compound & case & functional & remark & initial-state zinc 1s core-electron binding energy minus its mean value in the film without defects [eV] & Zn 1s binding energy shift in the initial-state approximation, relative to the same atom without the defect [eV] \\
\hline
a-InGaZnO4 (cooling rate 270 K/ps) & Zn atom (bonded to 4 O; to 5 O without the defect; 2.82 Å from the defect) at interstitial H (charge -1; as a hydroxyl; nearest metals Ga at 2.5 Å, Zn at 2.6 Å, Zn at 2.7 Å, In at 2.7 Å and Zn at 2.8 Å) & r2SCAN & not checked against measurements; a learned potential made the glass; it may ionize in a larger cell; metals trap two of the electrons, and in HSE06 such forms are almost never as stable as charge +1; includes a lasting rearrangement of the glass; without the cell's charged background, about 0.2 eV higher per unit of positive charge; with the core hole its sign may differ & 0.00 & 0.35 \\